Calculated properties

[r2SCAN molecular dynamics] pristine (-111) facet of m-HfO2, one impact of a neutral 25 eV Ar atom, 75° from the surface normal, b = 1.67 Å from Hf (0.9 Å below top) and b = 1.94 Å from O (0.4 Å below top), T_slab = 0 K, depth below the uppermost host atom, negative above (remark: the total energy wasn't well conserved; one trajectory, not a mean): kinetic energy of the projectile (at 36.6 fs) = 25.01 eV, kinetic energy of the projectile (at 42.6 fs) = 25.06 eV, kinetic energy of the projectile (at 78.1 fs) = 23.48 eV, kinetic energy of the projectile (at 85.5 fs) = 21.28 eV, kinetic energy of the projectile (at 103.1 fs) = 22.72 eV, kinetic energy of the projectile (at 133.8 fs) = 23.43 eV
[LAK on r2SCAN geometries] amorphous InGaZnO4 (cooled at 3 K/ps), Zn atom (bonded to 5 O; 2.98 Å from the defect) at interstitial H (charge +1; as a hydroxyl; nearest metals In at 2.6 Å, In at 2.6 Å, In at 2.6 Å, Zn at 2.7 Å and Zn at 3.0 Å) (remark: such values missed their lab check; a learned potential made the glass): quadrupole coupling C_Q of ⁶⁷Zn = 11.9 MHz
[r²SCAN] O vacancy near the Al2O3/As-terminated GaAs(001) interface, d = 4.7 Å from interface 1 (upper As-terminated GaAs(001)/a-Al2O3 interface) into amorphous Al2O3, coordinated by 2 Al (remark: one site in one model; one charge is only metastable; the same calculation in HSE06 missed its lab check): transition level above valence band of GaAs (+1/0) = -1.17 eV
[binary-encounter-Bethe (BEB) theory on G0W0 levels//ωB97X-D3(BJ)] gaseous disilazane (remark: this method missed its lab check): peak total electron-impact ionization cross section = 11.2 Å²
[LAK with a full core hole on r2SCAN geometries] amorphous In-Ga-Zn oxide (In:Ga:Zn = 1:1:2), O atom (neighbours Ga at 1.79 Å (which has 4 O), Zn at 1.97 Å (4 O), In at 2.06 Å (5 O); 2.7 Å from the defect) at an O vacancy (charge +2; the missing O was bonded to 2 Ga and 1 Zn; nearest metals Zn at 2.6 Å, Ga at 2.9 Å, Ga at 3.0 Å, Zn at 3.1 Å and Zn at 3.2 Å) (remark: such values missed their lab check; a learned potential made the glass; includes a lasting rearrangement of the glass): shift of the onset of the O K-edge absorption (relative to the same atom without the defect) = 0.02 eV, shift of the centroid of the O K-edge absorption (relative to the same atom without the defect) = -0.13 eV
[r2SCAN+rVV10] La2Si2O7 with an amorphous structure, reaction Si-O + H2S → Si-SH + H-O of one molecule with one Si-O bond, one reaction site chosen for a low transition state: 1.65 Å bond, attacked Si 4-fold coordinated by O, leaving O linked to 1 Si and 2 La, making angles of 96° and 108° with the bond (remark: this method missed its lab check on reaction energies; a learned potential made the glass; other bonds change too; the search is unsure in glasses with a metal; the molecule falls apart with no barrier; the attacked bond doesn't fully break): free energy of reaction (each gas at 1 bar, 25 °C) = 1.47 eV, free energy of reaction (each gas at 1 bar, 400 °C) = 2.13 eV, free energy of reaction (each gas at 1 bar, 900 °C) = 2.96 eV
[ωB97X-D3(BJ)] gas-phase ligand exchange PtH(CH3)2Cp + BH3 → PtH2(CH3)Cp + BH2CH3: activation entropy at 298 K and 1 bar (from separated reactants, singlet path) = -156.4 J/(mol K), zero-point contribution to the activation enthalpy (from separated reactants, singlet path) = 9.7 kJ/mol
[r²SCAN] amorphous oxide of Ga and Zn in the atomic ratio 1:5, Zn atom (bonded to 4 O; 3.61 Å from the defect) at interstitial H (charge -1; as H on metal; nearest metals Zn at 1.6 Å, Zn at 1.7 Å, Zn at 2.5 Å, Zn at 3.0 Å and Ga at 3.0 Å) (remark: not checked against measurements; a learned potential made the glass; usually not the lowest form at this charge; includes a lasting rearrangement of the glass; without the cell's charged background, about 0.2 eV higher per unit of positive charge; with the core hole its sign may differ): initial-state Zn 1s binding-energy shift (relative to its element's mean in the defect-free film) = -0.53 eV, initial-state Zn 1s binding-energy shift (relative to the same atom without the defect) = -0.63 eV
[ωB97M-V/SMD//B3LYP-D4] fourth intermediate in the aqueous cleavage of the Si-N bond of Si(NH2)F2-NHSiH3 (a cluster model of silicon nitride) by HO2⁻ (keeping its O-O bond), 3 further explicit waters, etchant at 1 mol/L, associative path; at this point: adduct: Si-N Wiberg bond order (bond to the leaving group) = 0.42, intrinsic atomic orbital charge on the central Si = 1.86 e, intrinsic atomic orbital charge on the leaving N = -0.93 e
[r2SCAN+rVV10] As2Se3 with an amorphous structure, one NO molecule, bottleneck of one cell, d(center–nearest atom) = 2.6 Å in the unperturbed host, guest–host d_min = 2.49 Å for N···As (remark: a learned potential made the glass; the search can miss sites where the gas takes an electron or reacts; the gas only turns or shifts at the saddle; the barrier is only a lower bound for its path): length of the hop over the barrier = 0.3 Å, largest net move of an atom of the glass in the hop over the barrier = 0.4 Å, barrier of that single hop from its shallower side (at coarser settings) = 0.26 eV, barrier of that single hop from its deeper side (at coarser settings) = 0.37 eV
[r²SCAN] wurtzite gallium(III) nitride, magnesium at the gallium position complexed with a beryllium interstitial, charge +1, Cs symmetry, atom: the defect's Be, with 3 N, 4 Ga and 1 Mg as neighbours: single-atom (Einstein) wavenumber (stiffest axis, with all other atoms held) = 758 cm-1, single-atom (Einstein) wavenumber (middle axis, with all other atoms held) = 706 cm-1, single-atom (Einstein) wavenumber (softest axis, with all other atoms held) = 501 cm-1
[HSE06 on r2SCAN+rVV10 geometries] polar o-phase (Pca21) Hf0.5Zr0.5O2 (100) film with 6 layers of metal ions and vacuum on both sides, polar c axis, alternating Hf/Zr planes, 1 × (O → 2 Cl) per 26 Å² surface cell on each side (remark: not checked against measurements; the bare film is only metastable): energy change from the bare film (per O replaced by 2 Cl, taking up HCl and giving off H2O, negative if favorable) = -0.688 eV, change in ionisation energy from the bare film (from the bulk band edge, mean of both faces) = 0.68 eV
[PBE0-D3(BJ)/SMD//B3LYP-D4] the aqueous cleavage of the In-As bond of In(OH)2(H2O)-AsH2 (a cluster model of InAs) by acid hydrolysis with H3O⁺, 1 further explicit water, etchant at 1 mol/L, hydrolysis (remark: this method missed its lab check; in ωB97M-V/SMD it lies below a neighboring minimum, so is no barrier from that side; includes the metal's uptake of water; the metal may hold too few waters; with so few waters the separated reactants lie too high, so the etchant seems too reactive): Gibbs energy of the second transition state relative to the separated reactants (In-As breaks, 25 °C) = 21.3 kJ/mol
[PBEsol on r2SCAN geometries] Mo3Al [Pm-3n], Y migration by the vacancy mechanism, on Mo's site, paired with a vacancy of Mo (remark: not checked against measurements): solute-vacancy binding energy (positive if they attract) = 1.62 eV
[PBEsol ΔSCF on r2SCAN+rVV10 geometries] pristine β-Ga2O3(010), F atom (in F3Si; bonded to Si, and to Ga of the surface) of reacted SiF4 (split into F3Si (on Ga and O) and F (on Ga)), adsorbate coverage of 0.73 per nm² (remark: its lab check passed, but had no case like this; the surface is metastable, as it has a lower form; other products may be lower): core-level F 1s binding energy (from the vacuum level of the adsorbate-free surface, calibrated to one measured line) = 693.69 eV
[r2SCAN on rescaled PBEsol geometries] cobalt metal [No. 194], (0001) cleavage through a layer of substitutional Ir on Co sites, 4.78 Ir atoms/nm² (1 per 4 primitive surface cells), charge-neutral supercell, cleaved between atomic layers 1.98 Å apart (remark: not checked against measurements): change in the rigid work of separation per Ir atom (from the pure crystal's) = -0.22 eV, peak traction (in rigid separation, estimated at PBEsol's peak opening) = 33.4 GPa, relative change in the peak traction (from the pure crystal's, estimated at PBEsol's peak opening) = -3.7 %
[ωB97X-D3(BJ)] gaseous Co(C2H5)Cl: dipole moment = 2.92 D
[r²SCAN] aluminium arsenide [No. 216], Cu interstitial at the Al-core 90° Shockley partial dislocation, Burgers vector 1/6⟨112⟩, line along ⟨110⟩, glide plane (111), core structure: glide set, with the double-period reconstruction, one defect per 16.1 Å of line (remark: this method missed its lab check in Si; includes the potential of a charged line, which depends on the cell): binding energy to the dislocation (positive if they attract, Fermi level 0.78 eV above the valence band) = 1.04 eV, binding energy to the dislocation (positive if they attract, Fermi level 1.29 eV above the valence band) = 1.04 eV
[r2SCAN+rVV10//rev-vdW-DF2] SiH2I2 adsorbed on Si-terminated NbSi2(10-12) precovered with 6.5 Br per nm², simulation cell of 1.53 nm² in the surface plane (remark: the same calculation in rev-vdW-DF2 missed its lab check on clean surfaces; the surface itself rearranges): adsorption energy (negative if bound) = -0.49 eV
[optB86b-vdW on r2SCAN geometries] ruthenium monosilicide [No. 221], rhenium at the ruthenium position (remark: not checked against measurements): solution energy (against bulk Re and bulk Ru) = 0.67 eV
[ωB97M-V//ωB97X-D3(BJ)] gaseous NbCl5(NMe3), name: pentachloro(trimethylamine)niobium: Nb 4d share of the extra electron's orbital in the relaxed anion = 70 %, Cl 3p share of the extra electron's orbital in the relaxed anion = 25 %, share of the extra electron's orbital in the relaxed anion that lies outside the free atoms' occupied shells = 6 %, root-mean-square radius of the extra electron's orbital in the relaxed anion = 1.6 Å
[r²SCAN] fluorine interstitial (F_i) in amorphous Ga-Zn oxide with Ga:Zn = 2:1, charge state -1, fluoride ion, bond lengths F–Zn 1.97 Å and F–Ga 2.09 Å (remark: a learned potential made the glass): highest harmonic wavenumber of the defect's atoms, with the host held = 436 cm-1, Bader charge of that F = -0.81 e
[PBEsol on r2SCAN geometries] moly disilicide [No. 139], indium diffusion by exchange with a vacancy, Si-site substitutional–vacancy pair, vacancy also on the Si site (remark: not checked against measurements; may not be converged with the cell's size): solute-vacancy binding energy (positive if they attract) = 0.24 eV
[LAK ΔSCF on r2SCAN geometries] amorphous oxide of Ga and Zn in the atomic ratio 1:2, melt-quench model no. 3, without defects (remark: such values missed their lab check; a learned potential made the glass): change in the mean binding-energy difference O 1s less Ga 2p (relative to crystalline β-Ga2O3) = -0.07 eV, change in the mean binding-energy difference O 1s less Zn 2p (relative to crystalline ZnO) = -0.06 eV